First-principles data

Within HSE06, Tl2WO6 (Pbcn) is found to have a computed energy band gap of 1.6 eV.
cubic Co$_9$Se$_6$S$_2$ (Fm$\bar{3}$m, cubic) was studied in r2SCAN, where its modulus of rigidity equals 61 GPa and its Young modulus equals 135 GPa.